Calculated properties

[CCSD(T)//ωB97X-D3(BJ)] SiH₃F + BH₃ → SiH₄ + BH₂F (gas-phase ligand exchange) (remark: not checked against measurements): activation enthalpy ΔH‡ at 298 K for the singlet pathway from isolated reactants = 55.4 kJ/mol
[r2SCAN+rVV10] bare Cu(110) surface, band of the symmetric Cu-Cl stretch of Cl bonded to two Cu (one mode per cell) at the reacting site after the step MoO2Cl2 → MoO2Cl* + Cl*, 1.1 nm² cell (remark: such values missed their lab check in r2SCAN+rVV10; the product may have lower forms): wave number (harmonic) = 317 cm-1